DFT results

crystal	system	functional	remark	result
unpassivated silicon (100) in the p(2×2) tilted-dimer structure	F atom (bonded to Si of the surface; one of 3 alike) of reacted ClF3 (split into Cl (on Si) and 3 × F (on Si)), adsorption density 0.85 nm⁻²	r²SCAN on r²SCAN+rVV10 geometries	other products may be lower	Bader atomic charge q(F) in the electronic ground state -0.85 e; final-state partial charge on F from Bader analysis, including the charge of the core hole -0.05 e; ΔN_Bader of the adsorbate (core-hole state minus ground state, overestimates charge transfer) 0.17; peak-to-peak variation of the initial-state fluorine 1s shift among like atoms 0.10 eV
low-density amorphous structure of InGaZnO4 at 5.24 grams per cubic centimetre	O atom (bonded to 3 In and 1 Ga; 2.72 Å from the defect) at an O vacancy holding one H (charge -1; as H on metal; the missing O was bonded to 1 In, 1 Ga and 1 Zn; nearest metals Ga at 1.8 Å, Zn at 2.1 Å, In at 2.3 Å, Zn at 2.9 Å and Zn at 3.2 Å)	HSE06 on r²SCAN geometries	such values missed their lab check; a learned potential made the glass; it may ionize in a larger cell; metals trap two of the electrons, and in HSE06 such forms are almost never as stable as charge +1	¹⁷O quadrupolar coupling constant C_Q 3.89 MHz